DFT results

Pt$_{3}$CuNi$_{4}$ (Pmm2); EAM (force field); G$_{Hill}$: 56.63 GPa; polycrystalline Young's modulus (Hill): 154.9 GPa; Hill-averaged Poisson ratio: 0.368; longitudinal wave velocity of the polycrystalline aggregate: 4.237 km/s; transverse acoustic velocity v$_{T}$ in polycrystalline form: 1.938 km/s; θ$_{D}$^el: 282.8 K
cadmium aluminate (R3m); r2SCAN meta-GGA; effective mass of electrons: 0.37 m0
LaNiRuSn$_{2}$ (P4/nmm); PET-OMat-S (machine-learned potential); G$_{Hill}$: 31.43 GPa; polycrystalline Young's modulus (Hill): 85.16 GPa; elastic constant C$_{11}$: 148.1 GPa; elastic constant C$_{12}$: 71.02 GPa; elastic constant C$_{13}$: 77.58 GPa; elastic constant C$_{33}$: 132.3 GPa
Sc$_{4}$MoIr$_{3}$ (I4/mmm); rev-vdW-DF2; ΔH$_{f}$: -0.68 eV/atom
In3BP2Sb2 (Pm); HSE06 hybrid DFT; DOS within ~0.2 eV of E$_{F}$: 0.281 states/eV per atom
BaNb2O6 (Pmma), +1.6% biaxial strain in the (010) plane; r2SCAN meta-GGA; maximum distance from Ba to its first-shell neighbors: 2.949 Å; ε$_{zz}$ (z normal to the (010) plane): -0.349 %
Mg$_{2}$Pt$_{4}$B (Cmmm), at 3 GPa; DFT (PBEsol); V/N: 14.5 Å³/atom
MgY$_{2}$HfO$_{6}$ (R$\bar{3}$); SevenNet-l3i5 (machine-learned potential); V/N: 13.0 Å³/atom
MgNi$_{2}$O$_{3}$ (Immm); optPBE-vdW (remark: not the ground state); magnetization M: 0.64 Bohr magnetons per atom
Ba$_{2}$Cu$_{2}$BiSbF$_{2}$ (P4mm); LAK; DOS within ~0.2 eV of E$_{F}$: 0.347 states/eV per atom
AgAlIBr$_{3}$ (P1); HSE06 hybrid DFT; computed min. direct gap: 4.531 eV; reciprocal of the direction-averaged inverse hole effective mass: 1.673 m0
orthorhombic antiperovskite Ca$_{3}$SiO (Pnma), uniaxially strained by -2.25% along [100]; HSE06 hybrid DFT; maximum distance from Si to its first-shell neighbors: 3.605 Å; mean transverse normal strain: 0.391 %
Cd$_{2}$LuSbO$_{6}$ (C2/m); mBJ (remark: doubtful); reciprocal of the direction-averaged inverse hole effective mass: 2.774 m0
Ag$_{7}$Si$_{2}$ (P$\bar{3}$m1); BEEF-vdW; DOS within ~0.2 eV of E$_{F}$: 0.279 states/eV per atom
SnMg$_{4}$O$_{5}$ (I4/mmm); DFT (PBEsol); V/N: 11.2 Å³/atom
CaAuZn$_{2}$Ge (I4mm); DFT (PBEsol); lowest zone-center optical phonon frequency (negative if imaginary): 64.76 1/cm